Simulation summary

Crystal & Space group & Case & Method & Remark & Result \\
\hline
Mo$_{2}$AlRbO$_{8}$ & P$\bar{3}$m1 & - & r2SCAN & without LO-TO splitting & top optical phonon 1016 cm⁻¹ \\
In$_{3}$TiSc$_{2}$ & P4/mmm & - & PBEsol & doubtful: the cells may be in different spin or electronic states, so their differences needn't come from the stated change & highest zone-centre vibration of the computed cell 253.1 cm⁻¹ \\
TiTa$_{2}$C$_{3}$ & Immm & - & MACE-MPA-0 (machine-learned potential) & - & volume 10.8 Å³ per atom \\
GaInAsP & P$\bar{4}$m2 & uniaxial [001] strain of -0.75% & HSE06 & - & lowest optical phonon at the zone centre (negative if imaginary) 54.34 cm⁻¹ \\